{"formula": "Pd4Rh", "sg": "C2/m, #12", "xc": "PBEsol+DMFT", "largest screened d-shell local moment in the paramagnetic phase [Bohr magnetons]": 0.318, "maximum instantaneous local moment of a d shell [Bohr magnetons]": 1.368, "effective mass enhancement": 1.271}
{"formula": "CoPt2", "sg": "I41/amd", "case": "(001) surface, 5.7 Å film", "xc": "PBEsol+DMFT", "largest screened d-shell local moment in the paramagnetic phase [Bohr magnetons]": 1.887, "maximum instantaneous local moment of a d shell [Bohr magnetons]": 2.010}
{"formula": "CoPS (cobalt phosphosulphide)", "sg": "Pmn21, #31", "case": "neutral S_P defect, cell size N_atoms = 24", "xc": "PBEsol+DMFT", "largest screened d-shell local moment in the paramagnetic phase [Bohr magnetons]": 0.213, "maximum instantaneous local moment of a d shell [Bohr magnetons]": 1.312}
{"formula": "Al6TiSc", "sg": "P4/mmm, #123", "xc": "PBEsol+DMFT", "largest screened d-shell local moment in the paramagnetic phase [Bohr magnetons]": 0.151, "maximum instantaneous local moment of a d shell [Bohr magnetons]": 1.654}